First-principles data

* cubic GaAlY6N2 (No. 225), shear strain of +6.75% between the [110] and [001] directions: r2SCAN frequency of the lowest Γ-point optical mode (negative values denote imaginary frequencies) 39.42 cm⁻¹
* trigonal GeSi6C (No. 156): r2SCAN frequency of the lowest Γ-point optical mode (negative values denote imaginary frequencies) 77.70 cm⁻¹
* In5AlN6 (Cmmm): r2SCAN frequency of the lowest Γ-point optical mode (negative values denote imaginary frequencies) -247.1 cm⁻¹
* rhombohedral Zn2PdBa (No. 166), +3.6% biaxial strain in (0001), no Poisson relaxation: r2SCAN frequency of the lowest Γ-point optical mode (negative values denote imaginary frequencies) 44.05 cm⁻¹
* orthorhombic Sr2GeO4 (No. 40): PBEsol frequency of the lowest Γ-point optical mode (negative values denote imaginary frequencies) 66.95 cm⁻¹, mean high-frequency relative permittivity 3.456, direction-averaged n(0) 1.859
* tetragonal GaTaP (No. 129), same cell size and shape as TaSiP: r2SCAN frequency of the lowest Γ-point optical mode (negative values denote imaginary frequencies) 96.86 cm⁻¹
* tetragonal ordered LaMg0.5Cd0.5 (No. 123): PET-OMat-S (machine-learned potential) frequency of the lowest Γ-point optical mode (negative values denote imaginary frequencies) 77.53 cm⁻¹
* rhombohedral Ba2NaKBr6 (No. 146), ε_biax = +0.75% in the (0001) plane: PBEsol frequency of the lowest Γ-point optical mode (negative values denote imaginary frequencies) 39.77 cm⁻¹, mean high-frequency relative permittivity 2.879, direction-averaged n(0) 1.697, birefringence (n_e − n_o) -0.013
* tetragonal Hg2ZnMgS4 (No. 121): r2SCAN frequency of the lowest Γ-point optical mode (negative values denote imaginary frequencies) 34.35 cm⁻¹
* Sr2MgIn3 (Cm): PBEsol frequency of the lowest Γ-point optical mode (negative values denote imaginary frequencies) 62.43 cm⁻¹, electron-phonon mass enhancement parameter λ 0.334, 300 K electron mean free path 6.656 nm
* trigonal ZnBaO2 (No. 152), -2.4% [0001] uniaxial strain: r2SCAN frequency of the lowest Γ-point optical mode (negative values denote imaginary frequencies) 79.00 cm⁻¹, mean high-frequency relative permittivity 3.874, direction-averaged n(0) 1.968, birefringence (n_e − n_o) 0.006
* tetragonal Ga4CuIr (No. 123): PBEsol frequency of the lowest Γ-point optical mode (negative values denote imaginary frequencies) 81.32 cm⁻¹
* orthorhombic AlGaPN (No. 25): PET-MAD-S 1.6 (machine-learned potential) frequency of the lowest Γ-point optical mode (negative values denote imaginary frequencies) 162.3 cm⁻¹
* monoclinic ordered SrS0.8Se0.2 (No. 12): PBEsol frequency of the lowest Γ-point optical mode (negative values denote imaginary frequencies) 78.40 cm⁻¹, mean high-frequency relative permittivity 4.963, direction-averaged lattice contribution to the thermal conductivity at room temperature 6.681 W m⁻¹ K⁻¹, isotropic average of the lattice thermal conductivity tensor at room temperature in the absence of isotopic disorder 6.754 W m⁻¹ K⁻¹, direction-averaged n(0) 2.228
* tetragonal Ti2BaNaO6 (No. 123): SevenNet-0 (machine-learned potential) frequency of the lowest Γ-point optical mode (negative values denote imaginary frequencies) -187.0 cm⁻¹
* tetragonal PtRh2Nb3 (No. 123): HSE06 frequency of the lowest Γ-point optical mode (negative values denote imaginary frequencies) 80.13 cm⁻¹
* Ta8Al (I4/mmm), +1% biaxial strain in the (001) plane, other dimensions held: r2SCAN frequency of the lowest Γ-point optical mode (negative values denote imaginary frequencies) 63.01 cm⁻¹
* tetragonal AlInScY (No. 99): PBEsol frequency of the lowest Γ-point optical mode (negative values denote imaginary frequencies) 115.9 cm⁻¹
* rhombohedral SnPb3MgSe5 (No. 160), same cell size and shape as MgPb3SnS5: PET-OMAD-S (machine-learned potential) frequency of the lowest Γ-point optical mode (negative values denote imaginary frequencies) 42.19 cm⁻¹
* hexagonal SnZr2N (No. 194): PBEsol frequency of the lowest Γ-point optical mode (negative values denote imaginary frequencies) 67.83 cm⁻¹, phonon-limited in-plane resistivity ρ_ab at room temperature 12.51 uOhm cm, c-axis electron-phonon resistivity at room temperature 39.00 uOhm cm, electron-phonon mass enhancement parameter λ 0.406, 300 K electron mean free path 8.009 nm
* trigonal ZnHg2Se3 (No. 156): LDA frequency of the lowest Γ-point optical mode (negative values denote imaginary frequencies) 13.08 cm⁻¹
* cubic CdSrCs2Cl6 (No. 225), +1.6% biaxial strain in (110), no Poisson relaxation: PBEsol frequency of the lowest Γ-point optical mode (negative values denote imaginary frequencies) -31.72 cm⁻¹, mean high-frequency relative permittivity 2.928, direction-averaged n(0) 1.711
* alpha-Co (No. 194), shear strain of +1.5% between the [1-100] and [0001] directions: PBEsol frequency of the lowest Γ-point optical mode (negative values denote imaginary frequencies) 161.8 cm⁻¹
* monoclinic Cu2BaSiTe3Se (No. 8): PBEsol frequency of the lowest Γ-point optical mode (negative values denote imaginary frequencies) 24.08 cm⁻¹